Simulation summary

## rock-salt MgO, Li dopant on a Mg site paired with a Na dopant on a Mg site (Li(Mg)–Na(Mg)), charge 0, spin 1, about C2v symmetry, nucleus: Mg with 6 O at 2.03 to 2.13 Å, 2.03 Å from the atom with the most spin, mean of 2 alike
DD-PBE0 on HSE06 geometries results
remark: HSE06, which gave the structure, may spread the hole too far; the isotropic part lacks core polarization
²⁵Mg Fermi contact term a_iso: 1.88 MHz
anisotropic ²⁵Mg hyperfine coupling constant b (A∥ = a + 2b): -0.24 MHz